{"formula": "ZnMnWBr7", "sg": "C2/m", "xc": "r2SCAN+U+rVV10", "formation energy [eV/atom]": -0.90}
{"formula": "Mo2CrTlO8", "sg": "Pnma", "xc": "r2SCAN+U", "formation energy [eV/atom]": -1.95}
{"formula": "SnTl4S4", "sg": "P-421c", "xc": "r²SCAN", "formation energy [eV/atom]": -0.49}
{"formula": "gamma-silver sulfoiodide", "xc": "rev-vdW-DF2", "formation energy [eV/atom]": -0.08}